When IrSn₇Zn₈Cu₈Ag₈Se₃₂ in C2, no. 5 is calculated with r2SCAN+rVV10, the heat of formation is -0.39 eV per atom.

We ran PBEsol on Pt5PbSi in P4/mmm and found that its heat of formation is -0.38 eV per atom.

We ran HSEsol on Al₃₂Sb₁₆AsP₁₅ in I-4, no. 82 and found that its heat of formation is -0.45 eV per atom.

When Ni2Ta9S6 in P-62m is calculated with r²SCAN, the heat of formation is -0.84 eV per atom.